DFT results

r2SCAN ΔSCF on r2SCAN+rVV10 geometries run on AlN(0001), with three F for every four top Al atoms, surface Al atom (bonded to 3 N and F; 1.8 Å below the adsorbate-free surface's top heavy atom; one of 2 alike) beside intact adsorbed PH3, coverage 1.00 per nm² (remark: its lab check passed, but had no case like this; the slab has an unscreened polarization field; the slab's own field lowers the top's lines by roughly 0.55 eV against the substrate's; a bond of the surface opens) finished: core-level Al 2p3/2 binding-energy shift (relative to the substrate's own line) = 0.91 eV, initial-state part of the Al 2p3/2 shift (relative to the substrate's own line) = 0.63 eV
HSE06 ΔSCF on r2SCAN+rVV10 geometries run on silanol-terminated SiO₂ (α-cristobalite, (101) face) with 4.9 single ≡Si–OH sites per nm², Al atom (bonded to 2 C and Cl, and to O of the surface) of intact adsorbed AlEt2Cl, adsorbed at a surface density of 0.61 × 10¹⁴ per cm² (remark: not checked against measurements) finished: core-level Al 2p3/2 binding-energy shift (relative to Al bonded to 2 C and Cl in gaseous AlEt2Cl) = -1.15 eV